Simulation summary

compound; symmetry; case; functional; remark; result
rutile TiO2 codoped with 1 Al_Ti and 1 Ta_Ti per 8 f.u.; -; most stable candidate in the search, (101) layer of P1 symmetry locked in plane to the IrO2 lattice; r²SCAN+rVV10; "not checked against measurements; for one orientation of the dopants"; largest displacement of O from its ideal site 0.08 Å
SiCl4 on Si-terminated C54-TiSi2(111); -; -; rev-vdW-DF2; this method missed its lab check on binding energies; "harmonic free energy of adsorption at 10 Pa (200 °C) 0.79 eV; harmonic free energy of adsorption at 10 Pa (300 °C) 1.02 eV; harmonic free energy of adsorption at 10 Pa (400 °C) 1.25 eV"
gas-phase dissociative ionization e⁻ + Si(NMe2)3(NEtMe) → Si(NMe2)3⁺ + NEtMe + 2 e⁻; -; -; PBE0-D3(BJ)//ωB97X-D3(BJ); not checked against measurements; thermochemical threshold energy at 0 K 8.96 eV
Bi3Sr2; Pnna, no. 52; r2SCAN-optimized geometry, lattice parameters a > b > c; DFT (PBEsol); without dispersion, so weakly bound layers or chains may lie too far apart; "product ρλ of resistivity and mean free path (constant mean free path, along a) 116 ×10⁻¹⁶ Ω m²; product ρλ of resistivity and mean free path (constant mean free path, along b) 30.2 ×10⁻¹⁶ Ω m²; product ρλ of resistivity and mean free path (constant mean free path, along c) 33.9 ×10⁻¹⁶ Ω m²; product ρλ of resistivity and mean free path (constant mean free path, from the conductivity's mean over directions) 42.1 ×10⁻¹⁶ Ω m²"
α-quartz SiO2; P3221; Pt on Si's site, charge +1, spin 1/2, about C2 symmetry, nucleus: Si with 4 O at 1.59 to 1.68 Å, 3.15 Å from the atom with the most spin, mean of 2 alike; r²SCAN on HSE06 geometries; "the ground state is unsure; the isotropic part lacks core polarization"; "isotropic ²⁹Si hyperfine coupling a 9.45 MHz; axial ²⁹Si hyperfine coupling b (A∥ = a + 2b) -0.27 MHz"
amorphous TiO2 with 4.1 OH per nm²; -; "reaction O-H* + Hf(NMe2)4 → O-Hf(NMe2)3* + HNMe2 (Hf(NMe2)4 = tetrakis(dimethylamido)hafnium) at a full inhibitor layer of aniline (bound by aniline + OH* → C6H6N* + H2O; 2.7 per nm²), 1.46 nm² cell, gas at 10 Pa"; transition-state theory on rev-vdW-DF2//r²SCAN+rVV10; "not checked against measurements; a surface atom is drawn up, over an unknown barrier; one patch of a glass that a learned potential made; with estimated vibrations"; "log10 of the net rate per site in s⁻¹, ignoring competing reactions (150 °C) 0.7; log10 of the net rate per site in s⁻¹, ignoring competing reactions (250 °C) 1.3; log10 of the net rate per site in s⁻¹, ignoring competing reactions (350 °C) 0.0"
gas-phase ion-pair formation e⁻ + InMeBr2 → InMeBr⁺ + Br⁻ + e⁻; -; -; ωB97M-V//ωB97X-D3(BJ); not checked against measurements; thermochemical threshold energy at 0 K 6.96 eV
aqueous conversion of [ZrCl(OH)(H2O)6]²⁺ (dodecahedral, singlet) to [ZrCl(OH)(H2O)4]²⁺ (octahedral, singlet); -; water gained or lost referenced to the liquid; r²SCAN-D4/SMD//B3LYP-D4 with no outer waters; not checked against measurements; standard Gibbs energy change at 25 °C 11.1 kJ/mol